1. β-brass (CuZn) [Pm-3m]: DFT (r2SCAN) total EPC strength λ 0.303, electron mean free path at room temperature 18.30 nm
2. C15 Rh2La [Fd-3m, #227]: DFT-PBEsol total EPC strength λ 0.305, electron mean free path at room temperature 6.749 nm
3. β-lithium aluminide, at 20 gigapascals: DFT (r2SCAN) (remark: doubtful) total EPC strength λ 0.169, electron mean free path at room temperature 20.90 nm
4. silver (Ag): DFT (r2SCAN) total EPC strength λ 0.140, electron mean free path at room temperature 49.32 nm [expt.: electron–phonon coupling constant = 0.13 (recommended thermodynamic lambda)]